At the TASK level, the (10-11) surface of hexagonal La2O3 (P-3m1) (8.9 Å film) shows a VBM depth below vacuum of 1.80 eV.

According to PBEsol, Ga$_6$NP$_2$As$_3$ (C2, monoclinic) has a unit-cell parameter a of 5.403 Å, a b-axis lattice constant of 16.04 Å and a cell length c of 5.395 Å.

According to AM05, a neutral Nb-on-Ti antisite defect in TiNb$_2$Pt (P4$_2$/mmc, tetragonal) (32-atom cell, from the pure elements) (remark: doubtful: it includes the strain energy of another functional's geometry) has an energy of formation of 0.32 eV.

According to HISS, a Sr$_2$RuH$_6$(110) slab (Fm$\bar{3}$m, cubic) (8.0 Å film) has a VBM depth below vacuum of 5.19 eV.

According to SCAN+rVV10, a Cs$_2$PoCl$_2$Br$_4$(101) slab (I4/mmm, tetragonal) (18.8 Å film) has a VBM depth below vacuum of 6.60 eV.

At the HSE06 level, a neutral Sc monovacancy (site 1 of 2) in Sc$_2$Te$_3$ (P$\bar{1}$, triclinic) (30-atom cell, Te-rich) (remark: doubtful: it includes the strain energy of another functional's geometry) shows an energy of formation of 1.23 eV.

At the HSE06 level, a Cl-on-Se substitution (3-fold site) in Ga$_5$P$_3$Se$_3$ (Pm, monoclinic) (1 in 9) (remark: doubtful: it includes the strain energy of another functional's geometry) shows a ΔE$_{sub}$ of 1.39 eV.

At the PBEsol level, NaH$_3$N$_2$C$_2$O$_3$ (P2$_1$/m, monoclinic) (remark: doubtful) shows a calculated max. energy gap near E$_F$ of 2.279 eV.